With PBEsol on HSE06 geometries, we obtain for a vacancy of Si next to interstitial F in diamond cubic Si in Fd-3m (charge 0, spin 1/2, about Cs symmetry, nucleus: Si with 3 Si at 2.35 to 2.48 Å, 3.84 Å from the atom with the most spin, mean of 2 alike) (remark: the isotropic part lacks core polarization) a ²⁹Si a_iso of -39.0 MHz and an axial component b of the ²⁹Si hyperfine tensor (A∥ = a + 2b) of -1.92 MHz.